First-principles data

Ti2PSb in P63/mmc / PET-MAD-S 1.6 (machine-learned potential) / volume: 18 Å^3/atom
La2CrAlO6 in #123, lattice parameters set to Ac2CrAlO6 values / DFT-HSE06 / nearest-neighbor distance averaged over all atoms: 2.086 Å / average nearest-neighbor distance at the 12-coordinate La site: 2.749 Å